BEEF-vdW predicts that mercury-site zinc (next to 2 Se and 2 Te) in Cd3Hg2Se4Te (P1) (1-in-6 replacement) has a substitutional energy of -1.1 eV.
r²SCAN predicts that iridium-site cobalt (4-fold site) in Y2Ir3PdGa4 (C222) (1-in-9 replacement) has a substitutional energy of 1.3 eV.
PBEsol gives niobium-site gallium in rhombohedral potassium niobium oxide (R3m) (1-in-9 replacement) a substitutional energy of 7.1 eV.
PBEsol gives tantalum-site vanadium (site 2 of 2) in Ta2W3TiC6 (P4mm) (1-in-8 replacement) a substitutional energy of 0.1 eV.